DFT results

scheelite-type hafnium germanate; DFT (r2SCAN); theoretical density: 8.44 g/cc; E_compound − E_competing phases: -18 meV atom⁻¹; energy of cohesion: 6.43 eV per atom
Li₂SiS₃ [Cc, #9]; DFT-PBEsol; average volume per atom: 19.1 A^3/atom
barium zinc fluoride [Cmc2₁, #36]; DD-r2SCANH with spin-orbit coupling; calculated bandgap energy: 10.34 eV
Gd₅Pd₂ [C2/c, #15]; DFT (r2SCAN); max. atomic moment: 7.33 μB; saturation magnetic polarisation Js: 2.35 T; spin polarization ratio at the Fermi energy (absolute value): 35 %; lowest energy among non-FM spin configurations, referenced to FM: 17 meV per magnetic atom; vs observed: Gd5Pd2 (Fd-3m): saturation moment per atom = 4.93 μB
ThMnNi₄ [P6̄2m, #189]; DFT (r2SCAN); average volume per atom: 14.6 A^3/atom
RbNi₃AlO₈ [Cm, #8]; r2SCAN+rVV10; calculated bandgap energy: 0.73 eV
AgMn2Te4 [Fd-3m]; DFT (r2SCAN); average volume per atom: 27.8 A^3/atom
Sr(SeCN)₂ [C2/c, #15]; r2SCAN+rVV10; magnetic moment: 0.00 μB/atom
RbNaFeO(PO₄) [P2₁/m, #11]; DFT (r2SCAN); max. atomic moment: 3.55 μB; saturation magnetic polarisation Js: 0.00 T; lowest energy among non-FM spin configurations, referenced to FM: -323 meV per magnetic atom
HgPtO₂ [I4₁/a, #88], no spin; r2SCAN+D4; average volume per atom: 14.2 A^3/atom
Na₂InSbS₄ [P2/m, #10]; DFT (r2SCAN); average volume per atom: 22.0 A^3/atom
LaBe₂H₇ [Pc, #7]; DFT (r2SCAN); average volume per atom: 9.1 A^3/atom